Simulation summary

Within DFT-r2SCAN, As_N at an (a+c)-type threading mixed dislocation in aluminium nitride (space group P6_3mc, no. 186) (1/3⟨11-23⟩(1-100) slip system, dislocation line along [0001], lowest-energy core configuration found, 1 defect per 10.0 Å of dislocation length) is found to have a distance between arsenic and its closest atom in the bulk, charge 0 of 2.23 Å, a Löwdin atomic charge on As in the bulk (q = 0) of -0.50 e and a bulk defect relaxation volume (q = 0) of 17.6 Å^3.